First-principles data

crystal  symmetry  system  functional  remark  result
silver copper zirconium telluride AgCuZrTe₃  C2/m  -  r2SCAN+rVV10  -  formation energy per atom -0.59 eV/atom
La-Cu-Al compound La₂CuAl  P2₁/m  -  r²SCAN  -  cell volume per atom 26.9 Å³/atom
SrMg5Ge2  Immm  -  r²SCAN  -  formation energy per atom -0.33 eV/atom
Ca4ZnO5  I4  -  r2SCAN+rVV10  -  mass per unit volume 3.94 g/cm³; E_compound − E_competing phases 58 meV atom⁻¹; energy of cohesion 5.38 eV/atom
barium palladium sulfide BaPdS₂  Cmcm  -  r2SCAN+rVV10  -  cell volume per atom 25.3 Å³/atom
Ga₂AlAsTe₃  P1  neutral V_Al  r²SCAN  -  change in net spin moment caused by a single vacancy 0.00 Bohr magnetons
calcium aluminum oxide Ca₃AlO  Pm-3m  (210) surface plane  r²SCAN  -  specific surface energy 0.93 J/m^2
Mn4Fe3Ga2  P-1  (01-1) surface  r²SCAN  -  specific surface energy 1.73 J/m^2
Ge₃Te₂S  P-3m1  -  r2SCAN+rVV10  -  formation energy per atom -0.04 eV/atom
titanium gallium carbide Ti₆GaC  R-3  -  PBEsol  -  formation energy per atom -0.35 eV/atom
Ag-Au-Ga compound AgAu₅Ga  P4/mmm  -  r²SCAN  -  G-modulus 19 GPa; tensile modulus 54 GPa
Na-Au-Al compound NaAu₂Al₂  P4/nmm  (103) surface plane  r²SCAN  -  specific surface energy 0.78 J/m^2
CuGeAsTe  I212121  -  r2SCAN+rVV10  -  net magnetic moment μ 0.00 Bohr magnetons per atom
Cs2NiAs2  Cmcm  (350) surface, no spin  r²SCAN  perhaps lowered by a distortion  specific surface energy 0.34 J/m^2
half-Heusler MgCuSb  F-43m  (110) surface plane  r²SCAN  on (110), N next to Cu and Mg, H to Sb  r2SCAN energy of NH₃ fragments coadsorbed on neighboring sites -0.43 eV
KVSi₂O₆  C2/c  -  r2SCAN+U  -  cell volume per atom 11.4 Å³/atom